Simulation summary

Al (No. 225), sulfur interstitial at an edge dislocation with Burgers vector b = 1/2⟨110⟩, Burgers vector 1/2⟨110⟩, line along ⟨112⟩, glide plane (111), one defect per 9.8 Å of line by DFT-PBEsol => d_NN(S) at the dislocation core 2.34 Å, Löwdin atomic charge of S at the dislocation core -0.07 e, separation between the most favourable binding site and the centre of the dislocation core 1.5 Å, excess Voronoi volume of its most stable site in the clean dislocation core 5.6 %